Computed values

At the the Bethe-Salpeter equation (on r2SCAN's bands) level, RbSr₂Ta₃O₁₀ (No. 123) shows a BSE binding energy of the lowest singlet exciton of 0.475 eV and an exciton singlet–triplet splitting of 3.5 meV.

According to the Bethe-Salpeter equation (on r2SCAN's bands), HgSeO₂F (No. 2) has a BSE binding energy of the lowest singlet exciton of 1.081 eV, a first bright exciton energy above S1 of 11 meV, a total oscillator strength of the first bright excitonic transition of 3.16 per nm³, a polarization-maximized oscillator strength of the lowest bright excitonic transition of 9.5 per nm³ and an exciton singlet–triplet splitting of 731.0 meV.

At the the Bethe-Salpeter equation (on r2SCAN's bands) level, KOsInH₆ (No. 216) shows a BSE binding energy of the lowest singlet exciton of 0.381 eV, a first bright exciton energy above S1 of 85 meV, a total oscillator strength of the first bright excitonic transition of 2.55 per nm³ and an exciton singlet–triplet splitting of 105.4 meV.

According to the Bethe-Salpeter equation (on r2SCAN's bands), Hg₂SnCl₆ (No. 12) has a BSE binding energy of the lowest singlet exciton of 0.540 eV, a first bright exciton energy above S1 of 0.000 meV, an energy difference ΔE between the first non-dark singlet state and the lowest singlet state of 0.000 meV, a total oscillator strength of the first bright excitonic transition of 4.07 per nm³, a polarization-maximized oscillator strength of the lowest bright excitonic transition of 12.2 per nm³ and an exciton singlet–triplet splitting of 436.5 meV.

According to the Bethe-Salpeter equation (on r2SCAN's bands), Ba(NO₂)Cl (No. 59) has a BSE binding energy of the lowest singlet exciton of 2.800 eV, a first bright exciton energy above S1 of 2294 meV, a total oscillator strength of the first bright excitonic transition of 0.38 per nm³ and an exciton singlet–triplet splitting of 1104.2 meV.

According to the Bethe-Salpeter equation (on r2SCAN's bands), Hg₂BOF₃ (No. 62) has a BSE binding energy of the lowest singlet exciton of 0.746 eV.

At the the Bethe-Salpeter equation (on r2SCAN's bands) level, Rb₂TiO₃ (rubidium metatitanate) (No. 64) (gap: G0W0) shows a BSE binding energy of the lowest singlet exciton of 2.109 eV, an energy difference ΔE between the first non-dark singlet state and the lowest singlet state of 0.000 meV and an exciton singlet–triplet splitting of 186.9 meV.

According to the Bethe-Salpeter equation (on r2SCAN's bands), Li₂TiBr₆ (No. 162) (gap: G0W0) has a BSE binding energy of the lowest singlet exciton of 0.659 eV, an energy difference ΔE between the lowest bright exciton and the lowest singlet state of 143 meV, a total oscillator strength of the first bright excitonic transition of 0.49 per nm³, a polarization-maximized oscillator strength of the lowest bright excitonic transition of 1.5 per nm³ and an exciton singlet–triplet splitting of 106.2 meV.